## ZrTiTa2Si8 [Amm2], neutral Si vacancy (V_{Si}) (next to 4 Si, 2 Ta and 2 Ti), simulation box of 36 atoms
HSE results
density of states within about 0.4 eV of the Fermi level: 0.277 states/eV per atom